Calculated properties

Formula & Case & Theory & Remark & Upper bound on log10(k∞/s⁻¹) at 200 °C & Upper bound on log10(k∞/s⁻¹) at 300 °C & Upper bound on log10(k∞/s⁻¹) at 400 °C \\
\hline
gas-phase reaction BMe2(acac) → BMe2 + acac & acac: acetylacetonato & a collision-limit estimate on ωB97M-V//PBE0-D3(BJ) & not checked against measurements & -39.3 & -28.6 & -21.2 \\
gas-phase reaction SnMe3(NEtMe) → SnMe2(NEtMe) + Me & - & a collision-limit estimate on ωB97M-V//PBE0-D3(BJ) & not checked against measurements & -12.4 & -7.0 & -3.3 \\